Simulation summary

AlScIn2N4 (Cm, #8), +1% uniaxial deformation along [100] by DFT-r2SCAN → energy relative to the unstrained cell 0.711 meV/atom, uniaxial stress, positive in tension 1.760 GPa